First-principles data

[r²SCAN] Ba₈PtAu₂ intermetallic (No. 12), (001) slab, Au-terminated, with 4 Ba beneath: outward relaxation of surface Au atoms relative to the slab center = -2.06 Å
[r²SCAN+U] YMn₀.₂₅Ti₀.₇₅O₃ (No. 62), random substitutional alloy: average volume per atom = 11.7 A^3/atom
[r²SCAN with HSE06 band edges] hexagonal Y2O2S (P-3m1), Cr on Y's site: luminescence band width at room temperature for capture of an electron by the defect with charge 0 = 0.64 eV
[r²SCAN with HSE06 band edges] CoP2 (P21/c), As on P's site, site 4e at 0.34 0.63 0.13, in the growth that favours it most: defect formation energy at mid-gap = 0.11 eV